Q: What does optB88-vdW//rev-vdW-DF2 give for the reaction IrCp(CO)2(g) + 15/7 AlH(CH3)2(g) → IrAl(s) + 8/7 AlCp(g) + 2 CO(g) + 25/7 CH4(g) (remark: this method missed its lab check, putting depositions too far uphill)?
A: The ZPE-uncorrected reaction energy (electronic energies only) is -2.68 eV, the thermodynamic driving force as ΔG of reaction at 200 °C, each gas at 1 bar is -4.18 eV, the thermodynamic driving force as ΔG of reaction at 300 °C, each gas at 1 bar is -4.51 eV and the thermodynamic driving force as ΔG of reaction at 400 °C, each gas at 1 bar is -4.83 eV.